Calculated properties

compound, space group, system, theory, result
(110)-oriented YSc2Cu surface, "Cmcm, No. 63", 4.2 Å film, DFT-r2SCAN, average nearest-neighbor distance 2.603 angstrom; height difference between the highest and lowest nuclei in the film 3.086 angstrom; shortest interatomic distance d_min 2.558 angstrom
(010)-oriented Ba2GeO2S2 surface, "P2_1/m, No. 11", 12.2 Å film, DFT-HSE06, average nearest-neighbor distance 2.117 angstrom; height difference between the highest and lowest nuclei in the film 11.19 angstrom; shortest interatomic distance d_min 1.752 angstrom
(11-20)-oriented In2GaPSb2 surface, "P3m1, No. 156", 6.5 Å film, DFT-r2SCAN, average nearest-neighbor distance 2.601 angstrom; height difference between the highest and lowest nuclei in the film 5.232 angstrom; shortest interatomic distance d_min 2.520 angstrom
(010)-oriented In4GaTe5 surface, "Immm, No. 71", 6.1 Å film, DFT-r2SCAN, average nearest-neighbor distance 2.963 angstrom; height difference between the highest and lowest nuclei in the film 3.586 angstrom; shortest interatomic distance d_min 2.874 angstrom
PdTeSe, P21/m, "(010) surface, 11.7 Å film", DFT-r2SCAN, average nearest-neighbor distance 2.527 angstrom; height difference between the highest and lowest nuclei in the film 9.996 angstrom; shortest interatomic distance d_min 2.416 angstrom
(010)-oriented Cs2PdS2 surface, "Immm, No. 71", 11.0 Å film, DFT-HSE06, average nearest-neighbor distance 2.776 angstrom; height difference between the highest and lowest nuclei in the film 10.28 angstrom; shortest interatomic distance d_min 2.388 angstrom
(11-20)-oriented CuZnOS surface, "P3m1, No. 156", 6.6 Å film, DFT-PBEsol, average nearest-neighbor distance 1.975 angstrom; height difference between the highest and lowest nuclei in the film 5.746 angstrom; shortest interatomic distance d_min 1.841 angstrom
In2S3, "Cmc2_1, No. 36", "nanosheet, 2 layers", HSE06+D3, average nearest-neighbor distance 2.472 angstrom; out-of-plane distance between the outermost atoms 16.81 angstrom; average spacing between neighboring layers 9.675 angstrom